First-principles data

With RPBE on rescaled rev-vdW-DF2 geometries, we obtain for one H atom in Pd(111) (substitutional site, top surface layer) (H sits at the side of the vacancy, whose formation is included) (remark: the same calculation in rev-vdW-DF2 missed its lab check on pure metals) a substitution energy (H taken from gaseous ½ H2, Pd returned to solid Pd) of 0.50 eV and a segregation energy (from the like site 4.5 Å deep, negative if this site is favored) of -0.38 eV. With RPBE on rescaled rev-vdW-DF2 geometries, we obtain for W(100) with one W atom 1.5 Å below the surface replaced by Al (remark: the same calculation in rev-vdW-DF2 missed its lab check on pure metals) a substitution energy (Al taken from solid Al, W returned to solid W) of 0.40 eV and a segregation energy (from the like site 4.6 Å deep, negative if this site is favored) of -0.06 eV.